Computed values

With DFT-PBEsol, we obtain for an ultrathin sheet of PtSnS3Se (remark: doubtful) a valence band maximum below the vacuum level of 6.21 eV.